Relaxed structures from a DFT study of Be on Al's site at the Sb core of the 30° Shockley partial in AlSb (F-43m)

They can include metastable forms and reference structures, such as a clean host or a free molecule. Learned potentials proposed many of the starting structures, and made any amorphous part.

The defect in the dipole's cell (Al287BeSb288), relaxed in r2SCAN:
576
Lattice="23.3494 -21.4254 1.0394 22.1577 21.4254 -0.9375 0 0 17.4789" pbc="T T T"
Sb 13.61 10.244 -0.399
Al 16.15 11.126 -0.263
Al 31.294 11.147 -0.329
Sb 18.724 6.681 -0.211
Sb 26.308 6.669 -0.179
Al 21.252 7.561 -0.177
Al 28.823 7.557 -0.237
Sb 21.227 10.237 -0.193
Sb 28.79 10.229 -0.242
Al 23.752 11.123 -0.187
Sb 16.182 13.811 -0.235
Al 18.72 14.696 -0.16
Al 26.276 14.692 -0.182
Sb 23.867 3.106 -0.09
Al 18.784 4.005 -0.137
Al 26.381 3.996 -0.117
Sb 23.756 13.8 -0.149
Sb 18.793 17.376 -0.065
Sb 26.306 17.367 -0.098
Al 23.992 0.433 0.041
Al 21.332 18.283 -0.04
Al 16.505 0.439 0.059
Al 14.131 -3.096 0.31
Al 29.269 -3.119 0.255
Sb 14.034 -0.419 0.285
Sb 31.912 -7.564 0.423
Sb 34.463 -3.911 0.417
Al 11.687 -6.848 0.504
Al 34.443 -6.616 0.525
Sb 11.718 -4.223 0.518
Sb 9.139 -7.625 0.642
Al 6.654 -3.145 0.771
Al 37.023 -3.068 0.909
Sb 6.726 -0.458 0.943
Al 4.277 0.482 1.05
Sb 44.904 -0.461 1.166
Al 42.404 0.449 1.235
Sb 4.619 3.142 1.32
Sb 37.196 -0.407 1.374
Al 7.194 4 1.398
Sb 7.245 6.684 1.498
Al 37.579 4.081 1.617
Sb 37.621 6.743 1.659
Al 9.8 7.539 1.703
Sb 12.446 2.896 1.843
Sb 35.073 3.256 1.812
Al 32.586 7.622 1.806
Sb 32.568 10.282 1.832
Al 12.344 11.168 1.761
Sb 14.898 6.655 1.867
Sb 30.093 6.679 1.939
Sb 17.423 10.236 1.934
Sb 10.579 -0.599 2.018
Al 14.908 3.964 1.95
Al 30.157 4.003 2.006
Sb 22.522 6.672 2.016
Al 17.43 7.553 1.958
Al 25.043 7.557 2.006
Sb 25.013 10.232 1.994
Al 19.956 11.124 1.99
Al 27.532 11.121 1.95
Sb 19.976 13.805 2.028
Sb 27.528 13.793 1.985
Al 22.505 14.697 2.045
Sb 32.741 -0.454 2.12
Sb 20.069 3.114 2.069
Sb 27.651 3.107 2.071
Al 22.59 3.997 2.082
Sb 22.563 17.375 2.139
Al 25.089 18.283 2.113
Sb 25.297 -0.458 2.221
Be 12.785 0.434 2.23
Al 20.219 0.443 2.245
Al 27.809 0.433 2.182
Sb 17.713 -0.443 2.293
Sb 20.403 -18.295 2.396
Al 22.924 -17.389 2.357
Sb 22.995 -14.713 2.443
Sb 22.925 -4.013 2.376
Al 17.861 -3.114 2.404
Al 25.447 -3.13 2.382
Al 17.973 -13.8 2.508
Al 25.525 -13.824 2.453
Sb 17.977 -11.13 2.535
Sb 25.549 -11.146 2.484
Al 28.083 -10.262 2.532
Al 20.494 -10.244 2.486
Sb 20.468 -7.571 2.467
Sb 28.073 -7.583 2.502
Al 22.989 -6.686 2.45
Sb 15.361 -4.018 2.498
Sb 30.564 -4.013 2.481
Al 33.089 -3.079 2.534
Al 15.416 -6.688 2.551
Al 30.606 -6.691 2.583
Al 10.412 -3.212 2.613
Al 35.054 0.717 2.625
Sb 33.167 -11.185 2.691
Al 12.935 -10.282 2.677
Sb 12.921 -7.621 2.711
Sb 35.715 -7.557 2.741
Al 7.882 -6.738 2.84
Sb 7.906 -4.075 2.902
Al 38.263 -6.703 2.978
Al 8.248 0.435 2.989
Sb 38.325 -4.021 3.071
Al 40.886 -3.144 3.166
Sb 3.088 -0.46 3.236
Al 0.596 0.459 3.301
Sb 41.153 -0.473 3.401
Al 38.654 0.4 3.511
Sb 8.516 3.074 3.565
Sb 38.804 3.102 3.753
Al 11.111 3.881 3.903
Sb 11.081 6.595 3.91
Al 36.367 7.614 3.864
Al 33.869 4.179 4.007
Sb 33.829 6.818 3.998
Al 13.606 7.545 4.024
Sb 13.611 10.244 3.97
Al 31.308 11.145 4.036
Al 28.83 7.569 4.128
Sb 28.797 10.241 4.125
Al 16.148 11.132 4.107
Sb 16.172 13.819 4.138
Sb 16.242 3.103 4.168
Sb 31.425 3.106 4.178
Al 18.771 3.992 4.233
Al 26.382 3.997 4.249
Sb 18.716 6.67 4.157
Sb 26.316 6.672 4.188
Al 21.245 7.557 4.193
Sb 21.227 10.235 4.176
Al 23.753 11.125 4.181
Sb 23.768 13.805 4.218
Al 18.711 14.698 4.215
Al 26.29 14.7 4.185
Al 31.519 0.409 4.33
Sb 23.871 3.108 4.275
Sb 18.773 17.377 4.317
Sb 26.349 17.38 4.267
Al 21.31 18.281 4.335
Sb 21.527 -0.453 4.416
Sb 29.018 -0.462 4.412
Sb 13.778 -0.423 4.402
Al 16.328 0.431 4.427
Al 24.032 0.437 4.397
Sb 24.17 -18.288 4.537
Al 19.147 -17.396 4.596
Al 26.71 -17.387 4.55
Sb 26.786 -14.71 4.642
Al 21.735 -13.82 4.636
Sb 24.258 -7.579 4.644
Sb 19.142 -4.014 4.583
Sb 26.728 -4.023 4.59
Al 21.653 -3.124 4.552
Al 29.255 -3.125 4.632
Sb 19.215 -14.716 4.676
Al 29.329 -13.828 4.71
Sb 21.751 -11.142 4.668
Sb 29.362 -11.144 4.73
Al 24.277 -10.255 4.665
Al 16.719 -10.247 4.731
Sb 16.694 -7.578 4.718
Al 19.206 -6.685 4.654
Al 26.788 -6.698 4.673
Al 14.084 -3.067 4.657
Sb 14.214 -11.157 4.829
Al 31.904 -10.257 4.85
Sb 31.917 -7.56 4.792
Sb 34.482 -3.908 4.781
Al 11.626 -6.679 4.875
Al 34.451 -6.616 4.891
Sb 11.592 -3.989 4.881
Sb 9.132 -7.614 5.009
Al 6.719 -3.147 5.129
Sb 6.995 -0.466 5.225
Al 35.113 0.716 5.24
Al 37.064 -3.101 5.259
Al 4.466 0.454 5.37
Sb 44.824 -0.46 5.561
Al 42.326 0.452 5.642
Sb 37.43 -0.474 5.721
Sb 4.647 3.127 5.678
Al 7.21 3.996 5.738
Sb 7.254 6.68 5.853
Al 37.605 4.083 5.956
Sb 37.63 6.744 6.029
Sb 35.116 3.233 6.137
Al 9.805 7.534 6.057
Al 12.344 11.169 6.129
Sb 12.397 3.039 6.213
Sb 14.895 6.659 6.239
Al 32.579 7.632 6.209
Sb 32.565 10.289 6.214
Al 14.938 3.97 6.322
Al 30.147 4.008 6.344
Sb 30.087 6.684 6.308
Al 17.431 7.553 6.327
Sb 17.424 10.236 6.3
Al 27.528 11.111 6.321
Sb 20.073 3.114 6.432
Sb 27.643 3.107 6.441
Al 22.594 3.996 6.449
Sb 22.523 6.67 6.383
Al 25.044 7.554 6.372
Sb 25.01 10.228 6.362
Al 19.958 11.122 6.357
Sb 19.981 13.802 6.393
Sb 27.516 13.781 6.36
Al 22.509 14.697 6.409
Sb 32.958 -0.394 6.475
Sb 22.572 17.376 6.497
Al 25.097 18.288 6.466
Sb 17.73 -0.452 6.572
Sb 25.266 -0.462 6.612
Al 20.233 0.442 6.569
Al 27.767 0.433 6.583
Al 22.912 -17.387 6.73
Al 12.69 0.404 6.731
Sb 20.387 -18.294 6.771
Sb 22.99 -14.711 6.815
Al 25.519 -13.815 6.824
Sb 20.466 -7.571 6.843
Al 22.987 -6.688 6.824
Sb 15.363 -4.018 6.819
Sb 22.921 -4.015 6.752
Sb 30.589 -3.991 6.846
Al 17.866 -3.12 6.755
Al 25.442 -3.132 6.756
Al 17.979 -13.798 6.875
Sb 17.978 -11.128 6.91
Sb 25.549 -11.138 6.854
Al 28.085 -10.254 6.904
Al 20.495 -10.244 6.859
Sb 28.082 -7.573 6.871
Al 15.42 -6.69 6.898
Al 33.121 -3.045 6.891
Al 12.935 -10.285 7.011
Sb 12.922 -7.625 7.002
Al 30.619 -6.675 6.95
Sb 33.17 -11.19 7.056
Sb 35.711 -7.556 7.113
Al 7.87 -6.762 7.217
Al 10.38 -3.274 7.184
Sb 7.867 -4.103 7.308
Al 38.257 -6.699 7.36
Sb 38.306 -4.016 7.469
Al 40.865 -3.134 7.549
Sb 3.135 -0.452 7.525
Al 8.014 0.479 7.55
Al 0.636 0.46 7.615
Sb 10.387 -0.657 7.795
Sb 41.059 -0.456 7.823
Al 38.551 0.474 7.97
Sb 8.468 3.11 7.954
Sb 38.786 3.149 8.138
Al 36.363 7.62 8.23
Al 11.066 3.917 8.322
Sb 11.067 6.619 8.29
Sb 13.611 10.247 8.339
Al 33.867 4.058 8.351
Sb 33.853 6.729 8.357
Al 13.604 7.55 8.397
Al 31.293 11.143 8.409
Sb 16.271 3.111 8.541
Sb 31.391 3.133 8.536
Sb 18.726 6.682 8.526
Al 28.822 7.555 8.502
Sb 21.227 10.238 8.546
Sb 28.789 10.227 8.496
Al 16.152 11.128 8.475
Sb 16.182 13.812 8.504
Al 31.603 0.47 8.618
Sb 23.866 3.105 8.648
Al 18.792 4.008 8.599
Al 26.38 3.995 8.622
Sb 26.307 6.668 8.56
Al 21.254 7.561 8.562
Al 23.752 11.123 8.551
Sb 23.755 13.8 8.59
Al 18.721 14.697 8.579
Al 26.274 14.69 8.557
Sb 26.302 17.366 8.641
Sb 29.095 -0.452 8.747
Sb 18.793 17.376 8.674
Al 21.332 18.283 8.698
Sb 21.475 -0.451 8.792
Al 23.989 0.432 8.777
Al 16.564 0.451 8.78
Sb 24.179 -18.288 8.897
Al 26.72 -17.389 8.905
Al 21.639 -3.122 8.922
Sb 14.107 -0.484 8.854
Al 19.145 -17.39 8.975
Sb 26.79 -14.712 9.002
Al 21.734 -13.818 9.009
Sb 21.755 -11.141 9.039
Al 24.28 -10.252 9.037
Sb 24.265 -7.576 9.014
Al 19.191 -6.683 9.024
Al 26.794 -6.691 9.041
Sb 19.125 -4.01 8.954
Sb 26.739 -4.015 8.957
Al 14.144 -3.162 9.032
Al 29.269 -3.12 8.995
Sb 19.214 -14.711 9.05
Al 29.335 -13.839 9.072
Sb 29.363 -11.152 9.098
Al 16.706 -10.244 9.1
Sb 16.674 -7.571 9.088
Sb 14.191 -11.135 9.199
Al 31.904 -10.263 9.217
Sb 31.912 -7.565 9.162
Al 11.686 -6.861 9.238
Sb 11.712 -4.233 9.243
Sb 34.463 -3.911 9.156
Al 34.444 -6.617 9.264
Sb 9.136 -7.629 9.379
Al 6.649 -3.149 9.507
Al 37.023 -3.068 9.649
Sb 6.705 -0.457 9.668
Al 4.257 0.485 9.783
Sb 44.904 -0.46 9.905
Al 42.404 0.449 9.974
Sb 37.196 -0.408 10.113
Sb 4.614 3.143 10.059
Al 7.188 4.007 10.135
Sb 7.242 6.688 10.236
Al 37.579 4.082 10.357
Sb 37.621 6.743 10.399
Al 9.796 7.542 10.443
Al 32.585 7.621 10.546
Al 12.344 11.168 10.501
Sb 12.44 3.071 10.571
Sb 35.073 3.256 10.552
Sb 14.909 6.68 10.607
Sb 32.567 10.281 10.571
Sb 10.442 -0.668 10.725
Al 14.968 3.999 10.693
Al 30.157 4.002 10.745
Sb 30.093 6.679 10.679
Al 17.443 7.565 10.698
Al 25.043 7.556 10.746
Sb 17.427 10.245 10.674
Sb 25.011 10.23 10.733
Al 19.96 11.128 10.729
Al 27.53 11.116 10.69
Sb 27.522 13.787 10.724
Sb 20.071 3.114 10.808
Sb 27.65 3.106 10.81
Al 22.592 3.997 10.821
Sb 22.523 6.672 10.755
Sb 19.978 13.808 10.768
Al 22.506 14.698 10.785
Sb 32.741 -0.455 10.86
Al 27.806 0.433 10.921
Sb 22.563 17.376 10.879
Al 25.088 18.283 10.853
Sb 25.293 -0.458 10.96
Sb 17.723 -0.448 11.03
Al 12.829 0.444 10.991
Al 20.229 0.444 10.983
Sb 20.403 -18.295 11.135
Al 22.925 -17.389 11.096
Sb 22.924 -4.012 11.115
Al 17.873 -3.12 11.143
Al 25.446 -3.129 11.121
Sb 22.995 -14.713 11.183
Al 17.972 -13.798 11.247
Al 25.526 -13.824 11.193
Sb 25.549 -11.146 11.224
Al 20.494 -10.244 11.225
Sb 20.467 -7.571 11.206
Sb 28.073 -7.584 11.242
Al 22.988 -6.686 11.19
Sb 15.371 -4.025 11.237
Sb 30.564 -4.014 11.221
Sb 17.975 -11.126 11.275
Al 28.083 -10.263 11.272
Al 15.419 -6.698 11.29
Al 30.607 -6.693 11.323
Al 33.09 -3.079 11.273
Sb 33.167 -11.184 11.431
Al 12.935 -10.283 11.416
Al 10.405 -3.279 11.357
Al 35.054 0.717 11.364
Sb 12.92 -7.622 11.45
Sb 35.715 -7.558 11.48
Al 7.876 -6.753 11.579
Sb 7.889 -4.09 11.642
Al 38.264 -6.703 11.718
Al 8.171 0.456 11.741
Sb 38.325 -4.021 11.81
Al 40.887 -3.144 11.906
Sb 3.086 -0.46 11.977
Al 0.594 0.459 12.041
Sb 41.154 -0.473 12.14
Al 38.655 0.4 12.251
Sb 8.508 3.082 12.306
Sb 38.804 3.102 12.493
Al 36.366 7.615 12.604
Al 11.091 3.901 12.7
Al 33.869 4.179 12.747
Sb 11.076 6.609 12.659
Sb 33.829 6.818 12.738
Sb 13.611 10.246 12.711
Al 13.609 7.548 12.772
Al 16.149 11.134 12.848
Al 31.309 11.143 12.776
Sb 16.251 3.112 12.921
Sb 31.425 3.106 12.918
Sb 18.72 6.675 12.899
Sb 26.316 6.672 12.928
Al 21.249 7.559 12.934
Al 28.83 7.568 12.868
Sb 21.228 10.237 12.916
Sb 28.797 10.24 12.865
Al 23.754 11.126 12.922
Sb 16.172 13.82 12.878
Al 26.29 14.698 12.926
Sb 23.871 3.108 13.016
Al 18.784 3.998 12.976
Al 26.382 3.997 12.989
Sb 23.767 13.805 12.958
Al 18.712 14.698 12.955
Sb 26.346 17.378 13.007
Al 24.029 0.436 13.138
Al 31.518 0.409 13.069
Sb 18.773 17.378 13.057
Al 21.31 18.282 13.075
Sb 21.523 -0.452 13.162
Sb 29.017 -0.462 13.151
Al 16.401 0.445 13.187
Sb 24.17 -18.288 13.277
Al 19.146 -17.396 13.335
Al 26.71 -17.386 13.293
Sb 19.144 -4.015 13.327
Sb 26.728 -4.023 13.329
Al 21.654 -3.123 13.293
Sb 13.873 -0.462 13.316
Sb 19.215 -14.716 13.415
Sb 26.785 -14.71 13.382
Al 21.735 -13.82 13.375
Sb 21.751 -11.142 13.408
Al 24.277 -10.255 13.405
Sb 24.258 -7.578 13.384
Al 19.205 -6.686 13.394
Al 26.787 -6.698 13.412
Al 14.099 -3.13 13.416
Al 29.254 -3.125 13.371
Al 29.328 -13.828 13.453
Sb 29.362 -11.144 13.471
Al 16.718 -10.244 13.473
Sb 16.692 -7.574 13.465
Sb 31.917 -7.562 13.532
Sb 34.483 -3.909 13.521
Sb 14.214 -11.155 13.57
Al 31.905 -10.259 13.593
Al 11.627 -6.685 13.618
Al 34.451 -6.616 13.631
Sb 11.59 -3.991 13.635
Sb 9.131 -7.615 13.75
Al 6.717 -3.153 13.876
Al 37.065 -3.101 13.999
Sb 6.985 -0.472 13.985
Al 35.113 0.716 13.979
Al 4.458 0.454 14.116
Sb 44.826 -0.46 14.303
Al 42.327 0.451 14.382
Sb 4.648 3.127 14.42
Sb 37.43 -0.475 14.461
Al 7.212 3.995 14.495
Sb 7.254 6.68 14.596
Al 37.605 4.084 14.695
Sb 37.63 6.745 14.768
Al 9.806 7.532 14.817
Sb 35.116 3.233 14.876
Al 32.579 7.632 14.949
Al 12.343 11.169 14.872
Sb 12.398 3.038 14.976
Sb 14.895 6.659 14.984
Sb 30.087 6.685 15.048
Sb 17.424 10.236 15.041
Sb 32.566 10.29 14.955
Al 14.939 3.971 15.08
Al 30.147 4.009 15.083
Sb 22.524 6.671 15.124
Al 17.432 7.554 15.07
Al 25.045 7.554 15.112
Sb 25.011 10.228 15.102
Al 19.958 11.122 15.098
Al 27.529 11.112 15.061
Sb 19.981 13.802 15.133
Sb 27.518 13.782 15.1
Sb 32.958 -0.394 15.213
Sb 20.075 3.114 15.178
Sb 27.643 3.107 15.181
Al 22.595 3.996 15.19
Al 22.51 14.697 15.15
Sb 22.572 17.376 15.237
Al 25.098 18.288 15.208
Sb 17.735 -0.452 15.349
Al 20.237 0.443 15.323
Al 27.766 0.434 15.323
Sb 25.266 -0.462 15.352
Sb 20.387 -18.294 15.51
Al 22.912 -17.388 15.47
Sb 22.921 -4.015 15.493
Al 17.868 -3.121 15.499
Al 25.442 -3.132 15.495
Sb 22.99 -14.711 15.554
Al 17.979 -13.797 15.614
Al 25.519 -13.815 15.565
Sb 17.978 -11.127 15.65
Sb 25.549 -11.138 15.593
Al 28.085 -10.254 15.645
Al 20.495 -10.244 15.598
Sb 20.466 -7.571 15.584
Sb 28.082 -7.573 15.611
Al 22.987 -6.688 15.564
Sb 15.365 -4.015 15.596
Sb 30.589 -3.991 15.585
Al 33.121 -3.045 15.63
Al 12.691 0.421 15.594
Sb 12.922 -7.622 15.748
Al 15.42 -6.688 15.651
Al 30.618 -6.675 15.69
Sb 33.17 -11.191 15.801
Al 12.935 -10.282 15.752
Sb 35.711 -7.557 15.854
Al 10.382 -3.263 15.945
Al 7.871 -6.761 15.959
Al 38.257 -6.7 16.1
Sb 7.872 -4.103 16.05
Sb 38.306 -4.016 16.209
Al 40.865 -3.134 16.289
Sb 3.139 -0.453 16.274
Al 8.023 0.483 16.303
Al 0.639 0.459 16.359
Sb 10.385 -0.656 16.57
Sb 41.059 -0.456 16.563
Al 38.551 0.474 16.709
Sb 8.485 3.111 16.699
Sb 38.786 3.149 16.877
Sb 11.07 6.596 17.038
Al 36.363 7.62 16.97
Al 11.099 3.884 17.132
Al 33.867 4.058 17.09
Sb 33.853 6.729 17.096
Al 13.599 7.545 17.144
Sb 16.267 3.107 17.292
Sb 31.391 3.134 17.276
Al 31.604 0.47 17.357
Sb 21.48 -0.451 17.54
Sb 29.096 -0.452 17.486
Sb 24.18 -18.289 17.637
Al 26.72 -17.39 17.648
Al 19.146 -17.39 17.714
Sb 26.79 -14.713 17.742
Al 21.734 -13.818 17.748
Sb 19.125 -4.009 17.699
Sb 26.74 -4.015 17.696
Al 21.638 -3.122 17.663
Sb 19.214 -14.712 17.789
Al 29.336 -13.84 17.816
Sb 29.363 -11.153 17.838
Sb 21.755 -11.141 17.778
Al 24.28 -10.252 17.776
Al 16.706 -10.245 17.842
Sb 16.676 -7.573 17.834
Sb 24.265 -7.576 17.753
Al 19.191 -6.682 17.765
Al 26.794 -6.691 17.78
Sb 14.191 -11.135 17.939
Al 31.903 -10.261 17.959
